Simulation summary

orthorhombic ordered Sn0.5Ge0.5Te (space group Pmn2_1) (under biaxial strain of +0.8% in the (010) plane) was studied in rVV10, where its distance from Te to its farthest first-shell neighbor equals 3.045 Å and its out-of-plane strain ε⊥ for the (010) orientation equals -0.472 %. Within GW (G₀W₀@PBE), trigonal CaBe2As2 (space group P-3m1) is found to have a theoretical minimum direct energy gap of 2.403 eV. monoclinic ordered AlP0.5As0.25Sb0.25 (space group Cm) was studied in LDA (remark: doubtful), where its conduction-band effective mass equals 0.32 m_0. Within PBEsol, RbLaS2 (space group R-3m) (-1.2% biaxial strain in the (10-10) plane) is found to have a static εr of 12. Within PBEsol, rhombohedral VNbCN (space group R3m) is found to have an average DOS within approximately ±0.2 eV of the Fermi level of 0.433 states/eV per atom and an average Fermi velocity of 4.571 10⁵ m/s. Within r2SCAN, orthorhombic ThVB4 (space group Cmmm) is found to have a volume of 11 Å³/atom. Within WC, rhombohedral CoNiGe4 (space group R-3m) is found to have a volume of 15 Å³/atom. trigonal Al3PAsSb (space group P3m1) (strained +0.75% in shear between [0001] and [11-20]) was studied in AM05, where its theoretical band-gap energy equals 0.5 eV. rhombohedral Mg2HfSiO6 (space group R3) (ε = +2.4% along [0001], all other strain components zero) was studied in LAK, where its theoretical minimum direct energy gap equals 5.615 eV. rhombohedral ScNb (space group R-3m) was studied in LDA, where its average DOS within approximately ±0.2 eV of the Fermi level equals 1.347 states/eV per atom and its average Fermi velocity equals 3.963 10⁵ m/s. Within TPSS, a nanosheet of AsSbSeTe2 (remark: doubtful) is found to have an ionization potential (IP) of 4.8 eV. Within PBEsol, tetragonal Be3B2O6 (space group P4_2/mnm) is found to have a theoretical minimum direct energy gap of 7.837 eV.